First-principles data

* the reaction SiH4* → SiH3* + H* on Si-terminated CoSi2(111) precovered with 2.7 (Cp) per nm², 1.49 nm² cell: r2SCAN+rVV10//rev-vdW-DF2 (remark: not checked against measurements; the search may have missed a lower arrangement of the layer) reaction energy with each species adsorbed separately -0.79 eV
* monoclinic (P21/c) HfO2 with Be on 3.12% of the cation sites and compensating vacancies on 1.56% of the O sites, clamped to the polar phase's (001) plane at -2% biaxial strain, in its own lowest orientation, one quasi-random Hf31BeO63 cell: HSE06 on r2SCAN+rVV10 geometries (remark: not checked against measurements) highest occupied electronic level measured from that of the polar Pca2_1 film, with energies lined up at the anions 0.06 eV, lowest unoccupied level relative to that of the polar Pca21 film, aligned at the anions 0.03 eV
* hydroxylated monoclinic HfO$_{2}$(-111) slab carrying 2.3 terminal OH groups, 2.3 bridging OH groups and 2.3 H$_{2}$O molecules per square nanometer of surface, surface Hf atom (bonded to 6 O, and to Br of the adsorbate; 1.9 Å below the adsorbate-free surface's top heavy atom) beside reacted HBr (split into Br (on Hf) and H (on O)), coverage 0.76 per nm²: PBEsol ΔSCF on r2SCAN+rVV10 geometries (remark: its lab check passed, but had no case like this; other products may be lower; less sure for a transition metal in a compound) Hf 4f7/2 core-level shift with respect to the substrate line 0.16 eV
* one Ta atom on unsupported 1H-MoS$_{2}$ monolayer at 4% biaxial tensile strain with a closest pair of S vacancies split between the two faces: HSE06+rVV10 on r2SCAN+rVV10 geometries (remark: the same calculation in r2SCAN+rVV10 missed its lab check) adsorption energy at the most stable site, relative to the isolated atom (positive = bound) 7.96 eV, saddle-point energy for permeation relative to the free atom -6.39 eV, energy relative to an adatom on the pristine sheet at its deepest site -4.45 eV, transition-state energy for passing through the sheet, relative to an adatom on the pristine sheet -2.88 eV